DFT results

DFT-PBE run on hexagonal ordered Sn0.5Ge0.5 (P63mc) (remark: doubtful: it includes the strain energy of another functional's geometry) finished: energy relative to the zinc blende structure = 16.22 meV/atom
DFT-PBE run on wurtzite aluminum arsenide (P63mc) finished: energy relative to the zinc blende structure = 6.60 meV/atom
vdW-DF run on hexagonal ZnO (zinc oxide) (P63/mmc) finished: energy relative to the zinc blende structure = 269.7 meV/atom
DFT-PBEsol run on cubic AlSb (aluminum antimonide) (Pa-3) finished: energy relative to the zinc blende structure = 87.55 meV/atom
DFT-PBE run on hexagonal gallium phosphide finished: energy relative to the zinc blende structure = 9.61 meV/atom
DFT (r2SCAN) run on rock-salt boron phosphide (remark: doubtful: it includes the strain energy of another functional's geometry) finished: energy relative to the zinc blende structure = 1199 meV/atom